Simulation summary

When P substituting for Ru at the Σ7 (321)[-111] symmetric tilt grain boundary in CsCl-type RuAl (1.0 solute atoms per nm²) is calculated with RPBE (remark: not checked against measurements), the segregation energy from the same sort of site in bulk RuAl (negative if bound) (most stable site) is -1.22 eV.